1. tetragonal Cu4Pt5 in No. 139, (100) surface, 4.0 Å thick film: DFT (LDA) density of states N(E) averaged over approximately E_F ± 0.2 eV 1.521 states/eV per atom
2. Cr4Ru, (100) surface slab, approximately 10 Å thick, {210} in cubic notation, with tungsten replacing the outermost chromium: hybrid DFT (HSE06) density of states N(E) averaged over approximately E_F ± 0.2 eV 0.603 states/eV per atom
3. FeNi7 in P4/mmm, neutral Ni vacancy (site 3 of 3), 32-atom cell: PBEsol+DMFT largest persistent d-electron local moment in the paramagnet 2.594 Bohr magnetons, largest unscreened (instantaneous) d-shell local moment 2.803 Bohr magnetons
4. trigonal Al7As10GeIn4Sb2 in No. 156, middle dopant pair: DFT (r2SCAN) cell length a 8.362 Å, unit-cell edge length c 20.58 Å, minimum Ge–Ge separation 6.832 Å